Simulation summary

r²SCAN gives Au migration along the fcc Cu Σ11 (113)[1-10] symmetric tilt GB (remark: this method missed its lab check) a vacancy-mediated migration barrier of substitutional Au on Cu sites along [1-10], as an Au–vacancy pair of 0.52 eV and a vacancy-mediated migration barrier of substitutional Au on Cu sites along [33-2], as an Au–vacancy pair of 1.01 eV.